Compound	Space group	Case	Method	Remark	Result
GdO$_{24}$Y$_{15}$	C2	at 300 K	r2SCAN	-	lattice thermal conductivity (a) 11 W/(m K); lattice thermal conductivity (b) 11 W/(m K); lattice thermal conductivity (c) 11 W/(m K)
clinopyroxene Ge$_2$InNaO$_6$	-	at 300 K	r2SCAN	-	lattice thermal conductivity 3.4 W/(m K); isotopically pure lattice thermal conductivity 3.4 W/(m K); lattice thermal conductivity in 100 nm grains 2.6 W/(m K); lattice thermal diffusivity 1.4 mm²/s; isochoric heat capacity 2.48 MJ/(m³ K); heat capacity weighted anharmonic linewidth percent of frequency 3.2
TiGeMoO6	P-31c	at 600 K	r²SCAN+U	-	lattice thermal conductivity 4.6 W/(m K); isotopically pure lattice thermal conductivity 4.6 W/(m K); lattice thermal conductivity in 100 nm grains 3.9 W/(m K); lattice thermal diffusivity 1.3 mm²/s; isochoric heat capacity 3.67 MJ/(m³ K); heat capacity weighted anharmonic linewidth percent of frequency 4.9
N$_3$PTi	Amm2	at 600 K	r2SCAN	-	lattice thermal conductivity 9.4 W/(m K); isotopically pure lattice thermal conductivity 9.5 W/(m K); lattice thermal conductivity in 100 nm grains 8.3 W/(m K); lattice thermal diffusivity 3.4 mm²/s; isochoric heat capacity 2.79 MJ/(m³ K); heat capacity weighted anharmonic linewidth percent of frequency 3.7
Ba$_3$O$_9$Ru$_2$Zn	P6$_3$/mmc	at 300 K	r2SCAN	-	lattice thermal conductivity (a) 3.0 W/(m K); lattice thermal conductivity (b) 3.0 W/(m K); lattice thermal conductivity (c) 3.1 W/(m K)
Ba2MgP2	Ibam	at 600 K	r²SCAN+rVV10	-	lattice thermal conductivity 1.1 W/(m K); isotopically pure lattice thermal conductivity 1.1 W/(m K); lattice thermal conductivity in 100 nm grains 0.92 W/(m K); lattice thermal diffusivity 0.81 mm²/s; isochoric heat capacity 1.37 MJ/(m³ K); heat capacity weighted anharmonic linewidth percent of frequency 5.6
CoKSe$_3$U	Cmcm	at 300 K	r²SCAN+rVV10	-	lattice thermal conductivity (a) 3.2 W/(m K); lattice thermal conductivity (b) 0.69 W/(m K); lattice thermal conductivity (c) 2.6 W/(m K)
AlCoFeO$_4$	P4$_1$22	at 300 K	r²SCAN+U	-	lattice thermal conductivity (a) 18 W/(m K); lattice thermal conductivity (b) 18 W/(m K); lattice thermal conductivity (c) 20 W/(m K)
GeTeSe	C2/m	at 300 K	r²SCAN+rVV10	-	lattice thermal conductivity (a) 0.59 W/(m K); lattice thermal conductivity (b) 5.7 W/(m K); lattice thermal conductivity (c) 0.58 W/(m K)
FePO4	Cmcm	at 300 K	r²SCAN+U	-	lattice thermal conductivity 8.8 W/(m K); isotopically pure lattice thermal conductivity 8.8 W/(m K); lattice thermal conductivity in 100 nm grains 6.0 W/(m K); lattice thermal diffusivity 3.5 mm²/s; isochoric heat capacity 2.50 MJ/(m³ K); heat capacity weighted anharmonic linewidth percent of frequency 2.1
MgMnSi2O6	C2/c	at 600 K	r²SCAN+U	-	lattice thermal conductivity (a) 2.3 W/(m K); lattice thermal conductivity (b) 1.8 W/(m K); lattice thermal conductivity (c) 4.0 W/(m K)
TiB	Pnma	at 600 K	r2SCAN	metallic, and in good metals electrons carry most of the heat; by r2SCAN, their part is 46 W/(m K) at 300 K; the lattice part leaves out scattering by electrons, so may be too high	lattice thermal conductivity 32 W/(m K); isotopically pure lattice thermal conductivity 34 W/(m K); lattice thermal conductivity in 100 nm grains 17 W/(m K); lattice thermal diffusivity 9.1 mm²/s; isochoric heat capacity 3.54 MJ/(m³ K); heat capacity weighted anharmonic linewidth percent of frequency 0.90